Computed values

Formula; Space group; Theory; Remark; Bulk modulus [GPa]
MgMnPt2N; P4/mmm; MACE-MPA-0 (machine-learned potential); not the ground state; 141